Computed values

Compound; Space group; Method; Remark; Excess enthalpy over a mechanical mixture of Pm ZrMo3Te8 and Pm ZrW3Te8 [meV atom⁻¹]
WMo2ZrTe8; Pm, monoclinic; r2SCAN+SOC; doubtful: it includes the strain energy of another functional's geometry; -1.511
ZrMoW2Te8; Pm; optB88-vdW; doubtful: it includes the strain energy of another functional's geometry; 1.910